4H-silicon carbide, Co-on-Si substitution, at a hexagonal (h) Si lattice site, total spin moment 1 μB in the 0 charge state and 2 μB in the -1 charge state, a metastable rather than ground state in the -1 charge state; r2SCAN + one-dimensional multiphonon theory with HSE06 coupling (remark: from an extrapolated curve; other routes probably dominate; such values missed their lab check badly, and real capture can be far faster); direct multiphonon capture cross-section at 300 K (electron capture at charge 0) 1.8e-20 cm²; direct multiphonon capture cross-section at 300 K (hole capture at charge -1) 7e-18 cm²
Re + Au system (two neutral atoms in free space), lowest state found, referenced to the free atoms; scalar-relativistic CCSD(T) (remark: not checked against measurements); interaction energy (0.45 Å apart) 7782.3 eV; interaction energy (0.5 Å apart) 5439.5 eV; interaction energy (1 Å apart) 321.2 eV
an O vacancy near the interface of SiO2 on Si0.75Ge0.25(001) strained to Si, 2.7 Å into the amorphous SiO2 from interface 1, at a site bonded to 2 Si, Fermi level at the VBM of Si0.75Ge0.25, against O2 molecules; DFT (r2SCAN) (remark: one site in one model; not converged with the cell's size; not checked against measurements); formation energy (charge +2) 9.52 eV
hydroxylated α-Al2O3(0001), with 15.3 bridging OH per nm², band of the rock of CH3 bonded to Si (mixed with the bend of OH bonded to two Al; the highest in wavenumber of 3 such; 4 modes per cell) at the reacting site after the step O-H* + SiMe3(NMe2) → O-SiMe3* + HNMe2, 1.4 nm² cell; r2SCAN+rVV10 (remark: such values missed their lab check in r2SCAN+rVV10; the product may have lower forms); harmonic wavenumber (intensity-weighted mean) 838 cm-1; harmonic wavenumber with D in place of H 715 cm-1
loss of one F atom from adsorbed PF₂O to the Rh(111) surface, leaving PFO* and F*; rev-vdW-DF2 (remark: this method missed its lab check); activation barrier from the adsorbed reactant 1.16 eV
B solute at the Cu Σ5(210)[001] STGB (fcc), interstitial site, solute coverage 3.5 atoms/nm²; PBEsol + Landauer transport (remark: the same calculation in r2SCAN missed its lab check on pure metals' clean boundaries; may not be converged); specific resistance added to the clean boundary's 0.146 fΩ m²; specific resistance 0.285 fΩ m²; mean electron reflection probability 24.9 %; Landauer conductance per area 0.8715 ×10¹⁵ S/m²
nickel disilicide [Fm3̄m, No. 225], native Ni interstitial, interstitial void site, not a split interstitial, lowest-energy configuration found; PBEsol + dilute-defect thermodynamics (remark: not checked against measurements; which defect holds an off-stoichiometry is unsure); effective (Arrhenius) formation energy at 300 °C (stoichiometric crystal) 2.20 eV; effective (Arrhenius) formation energy at 300 °C (0.2 at.% excess Ni) 1.60 eV; effective (Arrhenius) formation energy at 300 °C (0.2 at.% excess Si) 3.03 eV
formation of Mo(NH)I₂* and I* from Mo(NH)I₃* on the Mo/N-terminated β-Mo₂N(001) slab; rev-vdW-DF2 (remark: this method missed its lab check; the program warned about an electronic state); activation barrier from the adsorbed reactant 0.01 eV
amorphous InGaZnO₄, O vacancy (charge +1; the missing O was bonded to 2 In and 1 Ga; nearest metals In at 2.1 Å, In at 2.2 Å, Ga at 3.0 Å, In at 3.2 Å and Ga at 3.5 Å); hybrid DFT (HSE06) (remark: not checked against measurements; a learned potential made the glass; it may ionize in a larger cell); energy relative to the mean of the two neighbouring charge states (positive if this form is never stable) 0.35 eV
Xe + Ta system (two neutral atoms in free space), lowest state found, referenced to the free atoms; scalar-relativistic MP2 (remark: not checked against measurements; lacks spin-orbit coupling, which matters here); interaction energy (1.2 Å apart) 138.4 eV; interaction energy (1.3 Å apart) 94.56 eV; interaction energy (1.4 Å apart) 64.97 eV; interaction energy (1.5 Å apart) 44.51 eV; interaction energy (1.6 Å apart) 30.44 eV; interaction energy (1.8 Å apart) 14.26 eV
niobium nitride [P6̄m2, No. 187], vacancy-mediated Ru diffusion, substitutional on the Nb site, paired with V_Nb; optB86b-vdW on r2SCAN geometries (remark: not checked against measurements); solute-vacancy binding energy (positive if they attract) 1.01 eV
Langmuir–Hinshelwood step H₂* + I* → HI* + H* on Al-terminated Al₃Ti(110); harmonic transition-state theory on RPBE//rev-vdW-DF2; log10 of the forward rate constant in s⁻¹ (200 °C, per site at unit coverages) -5.5; log10 of the forward rate constant in s⁻¹ (300 °C, per site at unit coverages) -2.8; log10 of the forward rate constant in s⁻¹ (400 °C, per site at unit coverages) -0.9; log10 of the backward rate constant in s⁻¹ (300 °C, per site at unit coverages) 11.1